{"formula": "Mg2Zn8Se2Te3S5", "sg": "Pm, No. 6", "xc": "hybrid DFT (HSE06)", "remark": "doubtful: it includes the strain energy of another functional's geometry", "mixing enthalpy with respect to R3m MgZn4SeTe4 and R3m MgZn4SeS4 [meV per atom]": 10.19}